Computed values

At the PBEsol level, BeLi2Si (space group F-43m) (remark: without LO-TO splitting) shows a highest zone-center phonon of 484 cm-1. According to HSE06, L11 CuNi (space group R-3m) (remark: doubtful) has a magnetic moment of 0.5 μB/atom. According to AM05, CrMoV2 (space group Fm-3m) has a density of states within about 0.2 eV of the Fermi level of 0.817 states/eV per atom and a mean Fermi velocity of 5.250 10⁵ m/s. At the r2SCAN level, Ga2Se2Te (space group I4_1md) (+4.5% biaxial strain in the (100) plane, other dimensions held) shows a calculated smallest direct gap of 1.740 eV. According to r2SCAN, Zn2AlBiO6 (space group R3) (-2% biaxial strain in the (11-20) plane) has a lowest optical phonon at the zone centre (negative if imaginary) of 130.9 cm⁻¹, a mean electronic relative permittivity of 4.907 and a long-wavelength refractive index (mean over directions) of 2.215. At the r2SCAN level, Ge4NbV4Zr3 (space group I4mm) shows a formation energy of -0.7 eV/atom. At the LDA level, Au4CuSi (space group Cmmm) (on the lattice of Au4CuGa) shows a density of states within about 0.2 eV of the Fermi level of 0.320 states/eV per atom. According to HSE06, AgF5Fr (space group C2/m) has a density of states within about 0.2 eV of the Fermi level of 0.060 states/eV per atom.